{"formula": "PbFCl-type SrFBr", "case": "(100) facet, 6.3 Å film", "xc": "PBEsol", "ionization potential (IP) [eV]": 5.51}
{"formula": "Sb4P3I3", "case": "2D form", "xc": "PBE", "remark": "doubtful", "ionization potential (IP) [eV]": 5.26}
{"formula": "CdZnTe2", "sg": "P3m1", "case": "(11-20) facet, 4.4 Å film", "xc": "PBE", "ionization potential (IP) [eV]": 5.54}
{"formula": "wurtzite-derived magnesium germanium nitride", "case": "(100) facet, 11.0 Å film", "xc": "PW91", "ionization potential (IP) [eV]": 4.62}
{"formula": "SnF4", "sg": "I4/mmm", "case": "sheet, 2 layers", "xc": "rev-vdW-DF2", "ionization potential (IP) [eV]": 10.89}
{"formula": "NaLaO2 (sodium lanthanum oxide)", "sg": "R-3m", "case": "(11-20) facet, 7.2 Å film", "xc": "PBE+D3(BJ)", "ionization potential (IP) [eV]": 3.65}
{"formula": "delta-gallium monoselenide", "case": "2D form, 1 layer", "xc": "PBE", "ionization potential (IP) [eV]": 5.85, "experimental value": "GaSe (phase not stated): ionisation energy 5.4 eV"}
{"formula": "hexagonal-diamond Ge", "sg": "P63/mmc", "case": "(11-20) surface, 16.2 Å film, hydrogen-capped", "xc": "PBE", "ionization potential (IP) [eV]": 4.26}
{"formula": "ScNbO4", "sg": "I41/a", "case": "(001) surface, 10.6 Å film", "xc": "PBE", "ionization potential (IP) [eV]": 7.61}
{"formula": "rhombohedral Bi2Se3", "sg": "R-3m", "case": "sheet, 1 layer", "xc": "PBE+D3(BJ)", "ionization potential (IP) [eV]": 5.94}
{"formula": "SnGeSe2", "sg": "R3m", "case": "(11-20) facet, 8.2 Å film", "xc": "PBE", "ionization potential (IP) [eV]": 4.81}
{"formula": "PtS2 (platinum disulphide)", "sg": "P-3m1", "case": "2D form, 4 layers", "xc": "HSE06", "ionization potential (IP) [eV]": 5.71}